Calculated properties

| Formula | Symmetry | System | Theory | Remark | Result |
|---|---|---|---|---|---|
| Mo-Ni-Zn compound MoNi₂Zn | P4/mmm | - | DFT-PBEsol | - | N(E) within ~0.2 eV of EF 0.725 states/eV per atom; ⟨vF⟩ 3.536 10⁵ m/s; arithmetic mean of the Voigt and Reuss shear moduli 98.22 GPa; modulus of elasticity (Hill average) 255.0 GPa; elastic stiffness constant C11 365.0 GPa; elastic stiffness constant C12 111.0 GPa |
| SiSeS | P2/m | - | r2SCAN+D3(BJ) | - | lowest ω_opt(Γ) (< 0 if imaginary) 131.4 cm-1 |
| Cu2Sb-type manganese aluminum germanide | - | at 5 GPa | DFT-PBEsol | without LO-TO splitting | top zone-centre optical mode 356 cm-1 |
| lutetium nickel germanide LuNi₄Ge | F4̄3m | - | DFT-HSE06 | - | N(E) within ~0.2 eV of EF 0.491 states/eV per atom |